Calculated properties

Within DFT-LDA, a (001) film of SiO₂ (roughly 9 angstroms thick) is found to have an a-axis lattice constant of 7.010 Å, a lattice constant b of 7.010 Å, an average nearest-neighbor distance of 1.586 Å and a vertical height h between the lowest and highest atoms of 7.391 Å.
A neutral vacant Zr site in C15 ZrZn₂ (Fd3̄m) (24-atom supercell) was studied in DFT (PBE) (remark: doubtful), where its electronic DOS in a window of about ±0.4 eV centered on the Fermi energy equals 0.783 states/eV per atom.
Within PET-OMat-S (machine-learned potential), a neutral H interstitial defect in WVS₄ (P6̄m2) (24-atom supercell, elemental reference states) (remark: doubtful: it includes the strain energy of another functional's geometry) is found to have a ΔE_f of 0.15 eV.
Within DFT (PBE), the (100) surface of LiMnAsO4 (I-4) (10.0 Å film) is found to have a net magnetic moment μ of 0.71 μB/atom.
the HfTiSi₂ (100) surface (Pmn2₁) (thickness t = 3.7 Å) was studied in PET-MAD-S 1.6 (machine-learned potential), where its E_surf equals 1.98 J/m2.
Within DFT (PBEsol), the TaSiAs (100) surface (P4/nmm) (thickness t = 5.2 Å) is found to have an E_vac − E_F of 4.75 eV.
Within HSE03, GaAl₃B₂As₅P (Cm) is found to have a calculated bandgap energy of 0.75 eV.
Within DFT (PBEsol), the Hg₃STe₂ (112̄0) surface (P3m1) (thickness t = 4.5 Å) is found to have an average nearest-neighbor distance of 2.614 Å, a slab thickness between the outermost nuclei of 3.010 Å and a minimum interatomic distance of 2.464 Å.